First-principles data

WMoN (space group C2/m) was studied in r2SCAN meta-GGA, where its formation energy equals -0.23 eV atom⁻¹.
Ni2Sn3 (space group P-3m1) was studied in MACE-MPA-0 (machine-learned potential), where its volume per atom equals 19.4 Å^3/atom.
IrPt3 (space group Pmmm, no. 47) was studied in r2SCAN meta-GGA (remark: without LO-TO splitting), where its highest Γ-point phonon frequency equals 190 cm⁻¹.
Within PBEsol+DMFT, Hf2CrN3 (space group Immm, no. 71) ((001) biaxial strain, ε = +0.75%) is found to have a maximum PM-phase persistent d-shell moment of 2.447 Bohr magnetons and a largest instantaneous d-shell magnetic moment of 2.856 Bohr magnetons.
Within DFT (PBEsol), Pb3SrTa2O9 (space group P6_3/m, no. 176) is found to have a hole conductivity effective mass (directional harmonic mean) of 0.957 mₑ, an arithmetic mean of the Voigt and Reuss shear moduli of 20.63 GPa, a Young's modulus (Voigt–Reuss–Hill average) of 57.52 GPa, a C11 of 149.7 GPa, a C12 of 101.7 GPa and a C13 of 60.85 GPa.
AgZnVO4 (space group I-4, no. 82) ((100) biaxial strain, ε = -0.8%) was studied in TASK, where its computed smallest valence-to-conduction band gap at the same k-point equals 2.918 eV.
Within HSE06 hybrid DFT, Na2NiZnO4 (space group P2/m, no. 10) (-2.4% uniaxial deformation along [100]) (remark: doubtful) is found to have a computed smallest valence-to-conduction band gap at the same k-point of 1.444 eV.
Within r2SCAN meta-GGA, MgScCu2 (space group Fm-3m, no. 225) ((111) biaxial strain, ε = +1%) is found to have a mean density of states in a window of roughly ±0.2 eV centred on E_F of 0.629 states/eV per atom, a Fermi velocity averaged over the Fermi surface of 5.355 10⁵ m/s, a strain energy E_s of 1.853 meV/atom and an average in-plane stress (σ_xx + σ_yy)/2 (tensile > 0) of 1.779 GPa.
AgGa2SbTe2 (space group I-4m2, no. 119) was studied in PBE0+SOC, where its computed smallest valence-to-conduction band gap at the same k-point equals 0.796 eV.
CuAu (space group P-3m1, no. 164) (with the lattice vectors of PtAu) was studied in r2SCAN meta-GGA, where its mean NN distance equals 2.670 Å and its mean distance d_avg of the 12 nearest atoms from the Cu site equals 2.734 Å.
Within PET-OMat-S (machine-learned potential), GeSn2Te3 (space group P-3m1, no. 164) is found to have a volume per atom of 30.8 Å^3/atom.
LiLuNiSn (space group F-43m, no. 216) ((001) biaxial strain, ε = +2%) was studied in DFT (PBEsol), where its volume per atom equals 16.7 Å^3/atom.
Within DFT (PBEsol), ordered In0.8Ga0.2P (space group I-4, no. 82) is found to have a volume per atom of 24.2 Å^3/atom.
WAgGa (space group P4/nmm) was studied in r2SCAN meta-GGA, where its basal-plane ρ_e-ph at 300 K equals 27.89 micro-ohm cm, its phonon-induced electrical resistivity in the c direction at 300 K equals 58.95 micro-ohm cm, its e-ph coupling constant equals 0.284 and its electronic mean free path at T = 300 K equals 9.967 nm.
Ca2Zn3O5 (space group R-3m, no. 166) was studied in vdW-DF2, where its electron band mass equals 0.31 mₑ.
Cs2KBr3 (space group P-3m1, no. 164) was studied in DFT-LDA, where its volume per atom equals 39.4 Å^3/atom.